According to r2SCAN+rVV10, the etch step (*O)3Ti(OH) + HF(g) + H2O(g) → (*O)3TiF + H2O(g) + H2O(g) (HF replacing OH, with H2O as the proton's relay; Ti in place of the reacting Si atom) on low-cristobalite SiO2(101) carrying 4.9 single silanol (≡Si–OH) sites per nm² (computational cell spanning 1.63 nm² in the surface plane) (remark: the saddle covers only a later part of the step; charges from the smooth valence density) has a Bader charge of the reacting Ti atom at the transition state of 2.33 e and a Bader charge of the reacting F atom at the transition state of -0.68 e.
At the PBE0-D3(BJ)/SMD//B3LYP-D4 level, the breaking of the In-As bond in a cluster model of InAs, InCl2(H2O)-AsH2, on reaction with HF in the aqueous phase (3 additional explicit waters, etchant concentration 1 mol/L, via initial coordination of the entering group to the metal) (remark: this method missed its lab check; includes the metal's uptake of water; the metal may hold too few waters) shows a Gibbs energy of the reactant complex relative to the separated reactants (25 °C) of 8.7 kJ/mol, a Gibbs energy of the first transition state relative to the separated reactants (In-F forms and H transfer, 25 °C) of 30.3 kJ/mol, a Gibbs energy of the first intermediate relative to the separated reactants (with the bond whole and a new group other than water on the metal, 25 °C) of 9.2 kJ/mol, a Gibbs energy of the second transition state relative to the separated reactants (H transfer, 25 °C) of 59.0 kJ/mol, a Gibbs energy of the second intermediate relative to the separated reactants (with the bond whole and a new group other than water on the metal, 25 °C) of 32.7 kJ/mol and a Gibbs energy of the product complex relative to the separated reactants (25 °C) of 45.0 kJ/mol.
According to r2SCAN+rVV10//rev-vdW-DF2, NH2NH on Ru(0001) in the presence of preadsorbed Cp (1.3 × 10¹⁴ cm⁻²) (1.59 nm² of surface per periodic cell) (remark: the same calculation in rev-vdW-DF2 missed its lab check on clean surfaces; the clean surface's cell may differ in width) has a change in adsorption energy from the clean surface (positive if weaker) of 0.25 eV.
At the PBEsol ΔSCF on r2SCAN+rVV10 geometries level, a surface Si atom (bonded to 3 Si, and to C of the adsorbate; 0.5 Å below the adsorbate-free surface's top heavy atom) beside reacted Mo(CO)6 (split into C5MoO5 (on Si) and CO (on Si)) on bare Si(100) p(2×2) surface with tilted dimers (coverage = 0.85/nm2) (remark: its lab check passed, but had no case like this; other products may be lower) shows a core-level Si 2p3/2 binding energy (from the vacuum level of the adsorbate-free surface, calibrated to one measured line) of 105.27 eV and a core-level Si 2p3/2 binding-energy shift (relative to the substrate's own line) of 0.93 eV.
According to r2SCAN+rVV10, non-crystalline ZrO2 (5 configurations, 108 atoms/cell) (remark: a learned potential made the glass) has a density of 5.53 g/cm³.
According to HISS, the self-trapped-hole peroxide state (q = +2) in a-In-Ga-Zn-O with In:Ga:Zn = 1:4:1 (residing within a few Å of an O atom with states at the top of the valence band, original first shell: Ga at 1.80 Å, In at 2.07 Å, Zn at 2.09 Å) (remark: a learned potential made the glass; not checked against measurements, and a related check on crystals missed; one site in one model; includes a lasting rearrangement of the glass) has a transition level below conduction band (+2/0) of 2.45 eV and a transition level above valence band (+2/0) of 1.49 eV.
According to DFT-HSE06, Pca2₁ ZrO2 with 6.25% Cr on cation sites, compensated by vacancies on 1.56% of O sites (stress-free, one Zr30Cr2O63 SQS, monodomain, 1 = long axis, 3 = polarization direction with fluorite as the nonpolar reference) (remark: not checked against measurements) has an elastic constant C44 of 83 GPa, an elastic constant C55 of 65 GPa and an elastic constant C66 of 112 GPa.
At the r2SCAN on HSE06 geometries level, interstitial O in alpha-Al2O3 (R-3c) (charge +2, spin 1, about C1 symmetry, nucleus: O with 4 Al at 1.88 to 2.02 Å, 3.48 Å from the atom with the most spin) (remark: a lower, rearranged state exists; the ground state is unsure; in a test radical the isotropic part was over 25% off the all-electron value) shows an isotropic ¹⁷O hyperfine coupling a of -3.81 MHz and an axial ¹⁷O hyperfine coupling b (A∥ = a + 2b) of -2.61 MHz.